Computed values

Calculations on MoPd2 (space group R-3m) with DFT-PBEsol yield a volume per atom of 14.7 Å3/atom.